First-principles data

clean Ru(0001) compared with amorphous SiO2 with an OH density of 4.1 nm⁻², initial uptake of bis(cyclopentadienyl)nickel with no inhibitor, precursor at 10 Pa
functional: transition-state theory on optB88-vdW//r2SCAN+rVV10 (no better than guessing on published processes)
remark: r2SCAN+rVV10 missed its lab check on sticking probabilities; first steps on ideal surfaces, not a film's selectivity; one patch of a glass that a learned potential made; the slab has a lower form; this approach missed its lab check on selectivity; uptake on Ru(0001) may be too high
log10 of the uptake rate on Ru(0001) over that on SiO2 (150 °C): 3.7
log10 of the uptake rate on Ru(0001) over that on SiO2 (250 °C): 3.7
log10 of the uptake rate on Ru(0001) over that on SiO2 (350 °C): 3.7